Simulation summary

We ran r2SCAN on ErV2 (P6/mmm) (remark: doubtful) and found that its DOS near E_F (about ±0.2 eV) is 1.049 states/eV per atom.

When trigonal RaSr₂Cd₆As₆ (P-31m) is calculated with PBEsol, the cell volume per atom is 26 A^3/atom.

When HfZr2Pt4Bi4 (I-42m) is calculated with PET-OMAD-S (machine-learned potential), the ΔH_f is -0.6 eV/atom.

When cubic Pu₄As₃P (Pm-3m) (biaxially strained by +0.5% in the (001) plane) is calculated with AM05, the net spin moment is 2.5 Bohr magnetons per atom.

When tetragonal Ca₂MoO₄ (I4/mmm) is calculated with PET-OMat-S (machine-learned potential), the cell volume per atom is 14 A^3/atom.

We ran PBEsol0 on orthorhombic GaInPAs (P222₁) (remark: doubtful: it includes the strain energy of another functional's geometry) and found that its energy relative to the Pmm2 ordering is -0.290 meV atom⁻¹.

We ran GFN1-xTB (tight binding) on Si6C5Sn (P3m1) (at 1 GPa) and found that its cell volume per atom is 14 A^3/atom.

When tetragonal Zr₂Si (dizirconium silicide) (I4/mcm) (under uniaxial strain of +0.75% in the [001] direction) is calculated with PBEsol, the DOS near E_F (about ±0.2 eV) is 0.566 states/eV per atom, the E_strain is 0.734 meV atom⁻¹ and the uniaxial stress (+ tensile, − compressive) is 1.494 GPa.

When AuCuBrI (P3m1) is calculated with HSE06, the theoretical minimum direct band gap is 1.273 eV and the direction-averaged hole mass m_h (harmonic mean) is 0.527 m_0.

When tetragonal Rb₂LiAuH₆ (I4/mmm) is calculated with PBEsol, the cell volume per atom is 15 A^3/atom.

When chalcopyrite lithium selenogallate is calculated with LDA (remark: doubtful: it includes the strain energy of another functional's geometry), the ΔH_f is -0.9 eV/atom.

When cubic LiZrPdGa (P-43m) is calculated with r2SCAN+rVV10, the DOS near E_F (about ±0.4 eV) is 0.258 states/eV per atom.

When hexagonal ScAl₂P₆ (P6/mmm) is calculated with MACE-MPA-0 (machine-learned potential) (remark: doubtful: it relaxed to a cell whose proportions differ from the given one's by over 8%; without LO-TO splitting), the highest phonon wavenumber at q = 0 (without LO–TO splitting) is 368 1/cm.

When orthorhombic AuGe₄ (Ccce) is calculated with MACE-MPA-0 (machine-learned potential), the ΔH_f is 0.1 eV/atom.

When YSc2InN (P4/mmm) (+3% biaxial strain in the (100) plane) is calculated with HSE06, the DOS near E_F (about ±0.2 eV) is 0.426 states/eV per atom.

We ran PET-MAD-S 1.6 (machine-learned potential) on orthorhombic Ba₃CaTe₂Se₂ (Imm2) and found that its Voigt–Reuss–Hill shear modulus is 22.09 GPa, its polycrystalline Young's modulus (Hill) is 55.23 GPa, its frequency of the highest optical mode at Γ in the computed cell is 175.5 1/cm, its energy relative to the Cmmm ordering is -25.55 meV atom⁻¹, its Hill-averaged Poisson ratio is 0.250 and its v_L (polycrystal) is 3.708 km/s.

When orthorhombic Ru₂IrCo₃Ni₂ (Pmmm) (biaxially strained by -0.75% in the (001) plane) is calculated with PBEsol, the cell volume per atom is 12 A^3/atom.

When triclinic C₁₆H₁₀ZnN₄O₂ (P-1) (under an applied pressure of 2 GPa) is calculated with r2SCAN+D3(BJ) (remark: doubtful), the effective mass of electrons is 6.40 m_0.

When tetragonal BaAgSn₆ (P4/mmm) is calculated with PET-OMAD-S (machine-learned potential), the ΔH_f is -0.2 eV/atom.

We ran r2SCAN on Ca4BiSe2Cl (I4/mmm) and found that its cell volume per atom is 28 A^3/atom.

We ran MACE-MPA-0 (machine-learned potential) on HfMn3Zn8 (P3m1) and found that its ΔH_f is 0.0 eV/atom.

When hexagonal ZrMn₆GaPb₅ (P-6m2) is calculated with SevenNet-l3i5 (machine-learned potential) (remark: not the ground state), the elastic stiffness constant C44 is 22.78 GPa, the Hill-averaged Poisson ratio is 0.283, the v_L (polycrystal) is 3.314 km/s, the shear sound speed (polycrystalline) is 1.825 km/s and the Debye characteristic temperature from elastic data is 226.8 K.

When Pt2AgNiSi4 (Pm) is calculated with PBEsol, the cell volume per atom is 15 A^3/atom.

We ran PBEsol on triclinic Co₂Ni₃Pt₅Cu₆ (P1) (P1 ordered phase, 47% dissimilar pairs) and found that its ΔH_f is 0.0 eV/atom.